{"formula": "GdIn6GaSe20", "sg": "No. 4", "xc": "r2SCAN", "remark": "the magnetic order is undecided", "magnetic moment [μ_B/atom]": 0.2}
{"formula": "Bi4TeSe4S", "sg": "No. 166", "xc": "r²SCAN+rVV10", "shear modulus G [GPa]": 20, "elastic modulus (E) [GPa]": 51}
{"formula": "Pt4Al", "sg": "No. 87", "case": "(121)-oriented surface", "xc": "r2SCAN", "E_surf [J/m2]": 1.5}
{"formula": "LaY(BO3)2", "sg": "No. 26", "case": "(010)-oriented surface", "xc": "r2SCAN", "E_surf [J/m2]": 1.2}